At the optB88-vdW//rev-vdW-DF2 level, N2 adsorbed on Ru(0001) precovered with 1.3 cod per nm² (1.59 nm² cell, cod: 1,5-cyclooctadiene) (remark: the same calculation in rev-vdW-DF2 missed its lab check on clean surfaces) shows a surface binding energy of the adsorbate, E_b (negative if bound) of -0.77 eV.
According to rev-vdW-DF2, CH3 adsorbed on the Si-terminated NbSi2(10-12) surface pre-covered by 16.9 Nb nm⁻² (1.53 nm² surface supercell) (remark: this method missed its lab check on clean surfaces; the surface itself rearranges; the layer rearranges into a lower form than its reference; an adsorbed state may be short-lived; the layer is metastable) has a surface binding energy of the adsorbate, E_b (negative if bound) of -2.75 eV and an adsorption energy difference from the bare surface (positive if weaker) of -0.19 eV.